First-principles data

Calculations on HfNbO₄ [I4₁md] with DFT (r2SCAN) yield a site magnetic moment (max.) of 0.46 μ_B and a magnetisation μ0M of 0.00 T.

Calculations on NaMn₇O₁₂ [Im3̄] with DFT (r2SCAN) yield a site magnetic moment (max.) of 3.33 μ_B, a magnetisation μ0M of 1.56 T and an abs(P(EF)) of 100 %.